band alignment in G0W0 (on r²SCAN's bands) predicts that the (001) surface of InSbSe (Pm) has an ionization energy (G0W0) of 5.94 eV and an EA (G0W0, most stable surface) of 4.41 eV.
band alignment in G0W0 (on r²SCAN's bands) predicts that the orthorhombic La<sub>3</sub>GaO<sub>6</sub> (110) surface (No. 36) has an ionization energy (G0W0) of 6.16 eV and an EA (G0W0, most stable surface) of 0.01 eV.
HSE06 predicts that CdAlSbS (I212121) has a net magnetization of 0.00 μB per atom.
r²SCAN+rVV10 gives tetragonal HgZnSn<sub>2</sub>As<sub>4</sub> (No. 82) a shear modulus of 30 GPa and a Young's modulus (Y) of 77 GPa.
r2SCAN predicts that Fe4BeSi2B (I4/mcm) has a net magnetization of 0.00 μB per atom.
HSEsol gives Tl3ZnCl5 (I4/mcm) a calculated bandgap of 4.03 eV.
r2SCAN predicts that the hexagonal Nb<sub>2</sub>Mn<sub>3</sub>Al (10-12) surface (No. 194) has a specific surface energy of 2.44 J m⁻².
r2SCAN predicts that the orthorhombic HfSnO<sub>4</sub> (110) surface (No. 65) has a specific surface energy of 1.45 J m⁻².
r2SCAN predicts that tetragonal Ce<sub>2</sub>PdGa<sub>7</sub> (No. 99) (remark: the magnetic order is undecided) has a highest magnetic moment on any atom of 1.01 μB, a saturation magnetisation μ_0M_s of 0.09 T and a modulus of the electron spin polarization P(E<sub>F</sub>) of 17 %.
DD-r²SCANH with spin-orbit coupling gives Ag2AlBS4 (I-4) an E<sub>g</sub>^dir − E<sub>g</sub> (DD-r2SCANH) of 0.19 eV.
r2SCAN gives the orthorhombic Ru<sub>2</sub>Ir (010) surface (No. 63) a specific surface energy of 2.90 J m⁻².
r²SCAN+rVV10 predicts that rhombohedral NbTeS (No. 160) has a sliding energy barrier of 2.77 meV/Å^2 and an interlayer sliding barrier (at the harder gap if there are two) of 2.77 meV/Å^2.
r2SCAN predicts that La2CuIn3 (P3m1) has a net magnetization of 0.00 μB per atom.
r2SCAN gives tetragonal NbGa<sub>2</sub> (No. 141) a density of 7.99 g/cm³, an energy above the lowest-energy combination of other phases of 39 meV/atom, an atomization energy per atom of 4.38 eV atom⁻¹ and a N(E<sub>F</sub>) of 0.34 per eV per atom.
r2SCAN predicts that beta-NaCaAlF<sub>6</sub> has a ΔH<sub>f</sub> of -3.83 eV atom⁻¹.
DD-r²SCANH with spin-orbit coupling gives monoclinic Ca<sub>8</sub>Zn<sub>7</sub>SnO<sub>16</sub> (No. 8) a calculated bandgap of 2.94 eV.
r2SCAN predicts that orthorhombic CaLaGa<sub>2</sub> (No. 38) has a net magnetization of 0.00 μB per atom.
r²SCAN+rVV10 predicts that cubic SrSiO<sub>3</sub> (No. 221) has an elongation of the equilibrium crystal shape of 1, an ECS flatness of 1, a dominant facet family's share of the equilibrium crystal shape (ECS) area of 100 %, a ⟨γ⟩_Wulff of 0.82 J m⁻², a formation energy at a particle size of 5 nm of -3.025 eV atom⁻¹ and an equilibrium morphology sphericity of 0.95.
HSEsol gives HgCd3Te4 (I-42m) a calculated bandgap of 1.09 eV. As measured, Cd0.75Hg0.25Te (alloy, F-43m) has an optical gap of 1.15 eV (film, electrodeposited as x = 0.72, annealed at 300 C with Hg loss, optical absorption).
HSE06 gives Ga3SiCN3 (Pmn21) a calculated minimum direct band gap of 3.47 eV and a calculated band-gap energy (incl. SOC) of 3.47 eV.
r2SCAN predicts that Y5Ge6 (Cmmm) has a density of 5.95 g/cm³, an energy above the lowest-energy combination of other phases of 45 meV/atom, an atomization energy per atom of 4.85 eV atom⁻¹ and a N(E<sub>F</sub>) of 0.38 per eV per atom.
r2SCAN gives a cobalt interstitial (Co<sub>i</sub>) in epsilon-FeSi-type NiSi (remark: with one Ni atom pushed out of its site, with the framework broken) an E<sub>b</sub> of one added Co atom of -1.63 eV.
r2SCAN gives Pd8AgAu2 (C2/m) (remark: the magnetic order is undecided) a highest magnetic moment on any atom of 0.29 μB, a saturation magnetisation μ_0M_s of 0.13 T, a modulus of the electron spin polarization P(E<sub>F</sub>) of 47 % and an energy change from FM to the most stable non-FM ordering of 4 meV per magnetic atom.
r2SCAN predicts that the orthorhombic Y<sub>6</sub>MgFe<sub>2</sub> (010) surface (No. 71) has a specific surface energy of 1.15 J m⁻².